Calculated properties

According to DFT (LDA), vacancy-compensated, anion-doped Pca2₁ HfO2 with N on 6.25% of anion sites and 3.12% of O sites empty (no applied stress, Hf32O58N4 model cell, single-domain crystal, axis convention: 1 the longest axis, 3 parallel to P on the fluorite-referenced branch) (remark: not checked against measurements) has a piezoelectric modulus e33 of -0.30 C m⁻², a piezoelectric modulus e31 of 0.36 C m⁻², a piezoelectric modulus e32 of -0.82 C m⁻², a piezoelectric modulus e15 of 0.02 C m⁻² and a piezoelectric modulus e24 of 1.12 C m⁻². According to r2SCAN+rVV10//rev-vdW-DF2, the reaction SiBr2I2* → SiBr2I* + I* on Si-terminated tetragonal MoSi2(112) (remark: the same calculation in rev-vdW-DF2 missed its lab check) has a transition-state level on the energy profile, with the gas-phase reactant as zero of -1.15 eV. At the DFT (PBEsol) level, B substituting for Si at the coincidence interface of C54 TiSi2(001) with Si-terminated 3C-SiC(111) (1 solute per 0.59 nm², 3:7 surface-cell coincidence, twist 10.7°, SiC strain 1.6% and 1%, axes set so that a < b < c) (remark: the same calculation in r2SCAN missed its lab check; an idealized interface, with no sites tried inside the SiC; includes a transfer of charge that parted faces wouldn't have) shows a ΔW_sep per solute atom (Rice-Wang), solute on the SiC fracture surface, negative for embrittlement of -0.87 eV. According to DFT (r2SCAN), an extra Cu atom in amorphous TiSi2O6 (charge +2, Fermi level at mid-gap, mean over cells' lowest sites) (remark: not checked against measurements; a learned potential made the glass) has a solution energy relative to bulk Cu of 1.39 eV and a solution energy referenced to the isolated Cu atom of -2.51 eV. At the hybrid DFT (HSE06) level, ordinary oxygen site in the vicinity of the interface of amorphous SiO2 on amorphous InGaZnO4 (2.2 Å into the amorphous InGaZnO4 from interface 2, total charge +1, reaction: O-H → H on another O, sought towards the channel's middle) (remark: one path at one site in one model; not checked against measurements) shows an ETS − EIS of 0.69 eV. At the CCSD(T)//ωB97X-D3(BJ) level, the gas-phase dissociative electron attachment e⁻ + c-C3F6O → C2F3O (SMILES F[C]1OC1(F)F) + CF3⁻ (parent molecule: hexafluoropropylene oxide) (remark: not checked against measurements) shows an Eth (thermochemical, 0 K) of 2.48 eV. According to B3LYP-D4/C-PCM with no outer waters, Hf(H3SiO4)(OH)5²⁻ (aq) (octahedral, singlet, ligand bound by 1 O, protonated at O ×3; ligand, in any protonation state: silicate) has a highest harmonic vibrational frequency of 3840 cm^-1. According to DFT (r2SCAN), V_O in a-Ga-Zn-O (Ga:Zn = 2:1) (site average, O bonded to 3×Ga + 1×Zn) (remark: a learned potential made the glass; not checked against measurements) has a relative energy with respect to the average oxygen site, charge +2 of -0.37 eV.